Computed values

Task: estimate the DFT-PBE result for PbRuS4 (space group Cmmm, No. 65).
Answer: density 5.323 g/cm³, mean distance to the nearest neighbour 2.416 Å, lattice constant a 8.369 Å, lattice constant b 8.383 Å, lattice constant c 3.882 Å and mean distance from the S site to its first shell of neighbours 2.576 Å